## K2Ti2O5 (C2/m), P substituting for O (next to 1 Ti), 1 in 20
hybrid DFT (HSE06) results
calculated occupied-unoccupied gap: 1.579 eV
total spin moment per cell: 1 Bohr magnetons
largest on-site spin moment: 0.453 Bohr magnetons